DFT results

Crystal	Theory	Remark	Result
cubic GaAs(110)/tetragonal AlGaAs2(100) [zincblende (110)] interface, lattice match 3	r2SCAN+rVV10	-	work of separation 1.02 J/m²; closest approach of atoms across the junction 2.45 Å; interfacial dipole shift 0.06 eV
P63/mmc MnSb(10-10) on Pnma GdScO3(001)	r2SCAN+rVV10	this method failed a lab check: work of separation	work of separation 1.17 J/m²
cubic AlAs(110)/cubic TiNiSn(110) interface	r2SCAN+rVV10	-	work of separation 2.62 J/m²; d_min (film–substrate) 2.33 Å; interface dipole potential step ΔV 0.10 eV
trigonal HfS2(0001)/stannite-type Cu2CdSnTe4(001) interface	r2SCAN+rVV10	-	work of separation 0.29 J/m²; d_min (film–substrate) 2.31 Å; interface dipole potential step ΔV 0.45 eV
Pm-3m CoGa(110) on P63mc CdSe(11-20)	r2SCAN+rVV10	this method failed a lab check: work of separation	work of separation 1.09 J/m²
orthorhombic MgB7(001)/tetragonal Ba2CaWO6(101) interface	r2SCAN+rVV10	-	work of separation 1.76 J/m²; d_min (film–substrate) 1.41 Å; interface dipole potential step ΔV 3.33 eV
monoclinic ZrTe3(10-1)/cubic HfPdSn(110) interface	r2SCAN+rVV10	this method failed a lab check: work of separation	work of separation 1.85 J/m²
tetragonal Zr3Si(100)/tetragonal BaSrTi2O6(110) [perovskite (100)] interface	r2SCAN+rVV10	this method failed a lab check: work of separation	work of separation 2.94 J/m²